Computed values

At the rev-vdW-DF2//r2SCAN+rVV10 level, PH$_3$ on 4H-SiC(000-1) terminated by one H atom per surface C atom (coverage 1.02 × 10¹⁴ cm⁻², molecular state) (remark: not checked against measurements) shows an adsorption energy (negative if bound) of -0.16 eV.
According to HSE06, the $\mathrm{Hf_{Zr}}$-$\mathrm{Ta_{Zr}}$ associate in m-ZrO$_2$ (charge 0, spin 1/2, about C1 symmetry, nucleus: Ta with 7 O at 2.01 to 2.24 Å, part of the defect and with the most spin) has a Voronoi spin population of the atom of 0.662 electrons, an integrated s spin density inside the atomic PAW sphere of 0.078 electrons, a p contribution to the site's PAW-sphere spin magnetisation of 0.002 electrons, a d-orbital spin population in the atom's PAW sphere of 0.655 electrons and a N$_f$↑ − N$_f$↓ in the atom's PAW sphere of 0.001 electrons.
According to r2SCAN, the O atom (of those within 4 Å) whose 1s level changes most at an O vacancy holding one H (charge +1) in amorphous phase of InGaZnO$_4$ (3 K/ps quench) (remark: such values missed their lab check; a learned potential made the glass; some sites include a lasting rearrangement of the glass) has an absolute value of C_Q(¹⁷O), averaged over 24 sites of 3.72 MHz, a lowest absolute value of C_Q(¹⁷O) across 24 sites of 1.83 MHz, a maximum magnitude of the ¹⁷O quadrupolar coupling constant C_Q over 24 sites of 6.28 MHz, a ¹⁷O NQCC (C_Q) magnitude scatter (1σ, N = 24 sites) of 1.19 MHz and a mean magnitude of the ¹⁷O quadrupolar coupling constant C_Q over the 4 sites coordinated by 1 In and 2 Ga of 4.80 MHz.
According to r2SCAN+rVV10, WCl$_6$ on Si(100)-(2×1) bearing an OH–H pair on every dimer in the same-side (non-alternating) arrangement along the row (coverage 0.85 × 10¹⁴ cm⁻², molecular state) (remark: the gap nearly closes, so it's sensitive to the cell and method; the surface is metastable, as it has a lower form; at best metastable, as a reacted form is lower in r2SCAN+rVV10) has an adsorption-induced deformation energy of the surface of 0.25 eV, an E(adsorbate in adsorbed geometry) − E(relaxed free adsorbate) of 0.14 eV, an adsorbate-surface interaction energy E$_{int}$ at the adsorbed geometry of -1.17 eV and a nonlocal dispersion contribution to the adsorption energy of -0.46 eV.